Simulation summary

1. IrMgLiH₆ (F4̄3m), NSP calculation: r2SCAN meta-GGA ΔH_f -0.5 eV atom⁻¹
2. Pt₂MgLiSb₂ (P4̄m2): r2SCAN meta-GGA ΔH_f -0.7 eV atom⁻¹
3. Ru₂ReHf₃Si₃ (Amm2): r2SCAN+rVV10 ΔH_f -0.9 eV atom⁻¹
4. LiGe2N3 (Cmc21): r2SCAN meta-GGA ΔH_f -0.5 eV atom⁻¹
5. NaLuO2 (R-3m): HSE06 hybrid DFT ΔH_f -2.9 eV atom⁻¹
6. Sn₄Au₃Rh (P3̄m1): r2SCAN+rVV10 ΔH_f -0.2 eV atom⁻¹
7. NiZr₃Hf₃Te₂ (I4mm): r2SCAN meta-GGA ΔH_f -0.4 eV atom⁻¹
8. NiNaKO₃ (Cmcm): r2SCAN+U ΔH_f -1.2 eV atom⁻¹
9. AgKBr₂ (R3̄m): optB86b-vdW ΔH_f -1.0 eV atom⁻¹
10. AgTeO₅N (Pbcn): r2SCAN+rVV10 ΔH_f -0.6 eV atom⁻¹
11. Ti₉Sr₇P₄O₁₆ (I4mm): r2SCAN meta-GGA ΔH_f -2.8 eV atom⁻¹
12. Rh₂FeNb (P4/mmm): r2SCAN meta-GGA ΔH_f -0.3 eV atom⁻¹
13. LiMg2Ag (P4/mmm): r2SCAN meta-GGA ΔH_f -0.1 eV atom⁻¹
14. bismuthyl nitrate (BiO(NO₃)) (Aem2): vdW-DF-cx ΔH_f -0.8 eV atom⁻¹
15. LaSr₂Te₃ (I4/mmm): r2SCAN meta-GGA ΔH_f -1.9 eV atom⁻¹
16. Al3BC3 (P63cm): r2SCAN meta-GGA ΔH_f -0.2 eV atom⁻¹
17. Ta₃Rb₄SbO₁₂ (Pm): r2SCAN meta-GGA ΔH_f -2.5 eV atom⁻¹
18. NiCa₂N₂ (I4/mmm): r2SCAN meta-GGA ΔH_f -0.9 eV atom⁻¹
19. bismuth tribromide (BiBr₃) (R3̄c): r2SCAN+rVV10 ΔH_f -0.8 eV atom⁻¹ [measured: BiBr3 (P21/c): formation enthalpy = -66 kcal/mol, or -0.716 eV/atom (298 K)]
20. AlTi₂Si₃ (Amm2): r2SCAN meta-GGA ΔH_f -0.6 eV atom⁻¹
21. K6MgO4 (P63mc): r2SCAN meta-GGA ΔH_f -1.5 eV atom⁻¹
22. GaLaSb₂ (C222₁): r2SCAN+rVV10 ΔH_f -0.8 eV atom⁻¹
23. IrSbS (Pmn21): r2SCAN meta-GGA ΔH_f -0.6 eV atom⁻¹
24. SeCl4 (I41/amd): r2SCAN meta-GGA ΔH_f -0.3 eV atom⁻¹ [measured: SeCl4 (C2/c): formation enthalpy = -0.3905 eV/atom (298 K)]